WAs (space group I41md), (110) surface, 3.5 Å film by r²SCAN -> average nearest-neighbor distance 2.495 Å, z_max − z_min of the slab's atomic positions 3.147 Å, smallest interatomic separation 2.478 Å
tetragonal VW2GeSi5 (space group I4mm), (110) surface, 9.0 Å thick by r²SCAN -> density of states N(E) averaged over approximately EF ± 0.2 eV 0.572 states/eV per atom
cubic LiTaCoGa (space group F-43m) by MACE-MPA-0 (machine-learned potential) (remark: without LO-TO splitting) -> top zone-centre optical mode 499 cm^-1
hexagonal TaMoS4 (space group P-6m2), neutral Mo vacancy (V_Mo), 24-atom cell, chemical potentials of the pure elements by DFT-LDA (remark: doubtful: it includes the strain energy of another functional's geometry) -> E_f 6.9 eV
orthorhombic BaPtSn3 (space group Fmm2) by r²SCAN -> density of states N(E) averaged over approximately EF ± 0.4 eV 0.357 states/eV per atom, G_Hill 29.67 GPa, isotropic Young's modulus in the Voigt–Reuss–Hill (VRH) scheme 77.76 GPa, Poisson's ratio νH in the Hill approximation 0.310, isotropic aggregate VP 3.579 km s⁻¹, transverse sound velocity vt of the polycrystalline aggregate 1.877 km s⁻¹
Y2IrNi (space group Amm2) by PET-OMat-S (machine-learned potential) -> atomic volume 21 Å³/atom
tetragonal MoRh8 (space group I4/mmm) by optB88-vdW -> density of states N(E) averaged over approximately EF ± 0.4 eV 1.041 states/eV per atom
BaInTaO5, (110) thin film, thickness ≈ 11 Å, indices referred to the ordered cell, Ca substituted for the outermost Ba by HSE -> electron affinity (EA) 3.2 eV
Na2LiCoH6 (space group P-3m1), (11-20) surface, 5.0 Å film by HISS -> calculated smallest direct gap 4.912 eV
monoclinic CaMgCu (space group P21/c) by GGA-PBEsol -> density of states N(E) averaged over approximately EF ± 0.4 eV 0.566 states/eV per atom, G_Hill 18.61 GPa, isotropic Young's modulus in the Voigt–Reuss–Hill (VRH) scheme 48.73 GPa, Poisson's ratio νH in the Hill approximation 0.309, isotropic aggregate VP 4.620 km s⁻¹, transverse sound velocity vt of the polycrystalline aggregate 2.427 km s⁻¹
hexagonal Ca2PtAl3 (space group P63/mmc), neutral Al vacancy (V_Al), 36-atom host supercell by r2SCAN+SOC -> density of states N(E) averaged over approximately EF ± 0.4 eV 0.361 states/eV per atom
cubic TaFe4Zn (space group F-43m), substitutional Mo impurity at the Ta site (Mo_Ta), 1 out of 4 by DFT-LDA -> substitution energy E_sub 0.9 eV